Simulation summary

With r2SCAN + SOC, we obtain for Zr2CoNi3Si4 in P-4m2, No. 115 a local orbital moment on Co for spin quantisation along the a axis of 0.037 μB.
Calculations on V2IrGa in Immm, No. 71 with r2SCAN + SOC yield an Ir orbital moment for magnetization along the b axis of 0.043 μB.
With r2SCAN + SOC, we obtain for MnRh4 in I4/m an orbital moment per Mn atom (M ∥ c) of 0.029 μB and a local orbital moment on Mn for spin quantisation along the a axis of 0.026 μB.
Calculations on YFe8Al4 in I4/mmm with r2SCAN + SOC yield an orbital moment per Y atom (M ∥ c) of -0.007 μB, an orbital moment per Al atom (M ∥ c) of -0.003 μB, a local orbital moment on Y for spin quantisation along the a axis of -0.011 μB and a local orbital moment on Al for spin quantisation along the a axis of -0.001 μB.